| Compound | Space group | Case | Functional | Adsorption energy of H2O [eV] |
|---|---|---|---|---|
| Al$_{2}$BaO$_{4}$ | P6$_{3}$/mcm, no. 193 | (0001)-oriented surface | r2SCAN | -1.13 |
| BiSc3Ti5O16 | C2/m | (001) surface | r2SCAN | -0.63 |
| BePb$_{2}$Si$_{2}$O$_{7}$ | P$\bar{4}$2$_{1}$m, no. 113 | (0 0 1)-oriented surface | r2SCAN | -0.55 |
| Ra$_{3}$As$_{2}$O$_{8}$ | R$\bar{3}$m, no. 166 | (0001)-oriented surface | r2SCAN | -0.74 |